Calculated properties

1. bare (111)-oriented copper surface, ordered monolayer of the phosphonic acid C12H27O3P (R-PO(OH)2 → RPO3* + H2, R = dodecyl), 3.64 molecules per nm², 1 per cell: optB88-vdW on rev-vdW-DF2 geometries (remark: this kind of calculation missed its lab check; such changes were mostly too negative; noisy by about 0.05 eV) work function change upon coating -0.71 eV